| Crystal | Space group | Case | Theory | Result |
|---|---|---|---|---|
| BaCuZn2 | R3m | - | PBEsol | N(E) within ~0.2 eV of EF 0.591 states/eV per atom; average Fermi velocity 5.214 10⁵ m/s; Voigt–Reuss–Hill shear modulus 16.51 GPa; Hill Young's modulus EH 44.44 GPa; elastic modulus C11 106.6 GPa; elastic modulus C12 39.96 GPa |
| NbMo7 | Cmmm, no. 65 | - | HSE06 | N(E) within ~0.2 eV of EF 0.446 states/eV per atom |
| Ba2ZnAu | P3m1, no. 156 | - | SG4 | N(E) within ~0.2 eV of EF 1.067 states/eV per atom; direction-averaged ωp 2.740 eV; ωp (basal plane) 2.718 eV; Drude ħω_p (c-axis component) 2.785 eV; direction-averaged resistivity scaling figure of merit (ρ0λ) 20.44 10⁻¹⁶ Ω m²; bulk resistivity × MFP, basal plane 21.83 10⁻¹⁶ Ω m² |
| LaNiPdAs2 | I-4m2, no. 119 | biaxially strained by +1% in the (110) plane | PBEsol | N(E) within ~0.2 eV of EF 0.400 states/eV per atom; total energy per atom referenced to zero strain 1.721 meV/atom; mean in-plane normal stress in the tension-positive convention 1.518 GPa |
| KBaHf2O6 | Fm-3m, no. 225 | - | LDA | N(E) within ~0.2 eV of EF 0.579 states/eV per atom |
| In4BAs5 | R3m, no. 160 | - | PBEsol | N(E) within ~0.2 eV of EF 0.055 states/eV per atom; Voigt–Reuss–Hill shear modulus 23.44 GPa; Hill Young's modulus EH 62.34 GPa; elastic modulus C11 85.12 GPa; elastic modulus C12 50.22 GPa; elastic modulus C13 38.08 GPa |
| CuGeSbTe | R3m | +2.4% shear strain between [0001] and [11-20] | r²SCAN+SOC | N(E) within ~0.2 eV of EF 0.176 states/eV per atom; average Fermi velocity 4.746 10⁵ m/s |
| MnIr2 | Cmmm | +1.2% uniaxial strain along [010] | PBEsol | N(E) within ~0.2 eV of EF 1.006 states/eV per atom; spin polarization near EF 18.99 %; maximum atom-resolved spin moment 2.386 μ_B; total energy per atom referenced to zero strain 1.269 meV/atom |
| WPd2Ag | P4/mmm, no. 123 | biaxially strained by +0.75% in the (001) plane | HSE06 | N(E) within ~0.2 eV of EF 0.348 states/eV per atom; average Fermi velocity 7.091 10⁵ m/s; total energy per atom referenced to zero strain 1.723 meV/atom; mean in-plane normal stress in the tension-positive convention 2.444 GPa |
| Pt2Ga2Al | P-3m1 | - | PBEsol | N(E) within ~0.2 eV of EF 0.201 states/eV per atom; Voigt–Reuss–Hill shear modulus 55.33 GPa; Hill Young's modulus EH 148.6 GPa; elastic modulus C11 220.5 GPa; elastic modulus C12 111.4 GPa; elastic modulus C13 119.2 GPa |
| Mn2Co3Al | Cmmm | +2.25% biaxial strain in the (100) plane, other dimensions held | PBEsol | N(E) within ~0.2 eV of EF 0.480 states/eV per atom; spin polarization near EF 82.00 %; maximum atom-resolved spin moment 2.700 μ_B; total energy per atom referenced to zero strain 17.42 meV/atom; mean in-plane normal stress in the tension-positive convention 10.49 GPa |
| TaNb2C2 | Immm, no. 71 | keeping the ZrNb2C2 lattice | SOGGA | N(E) within ~0.2 eV of EF 0.454 states/eV per atom |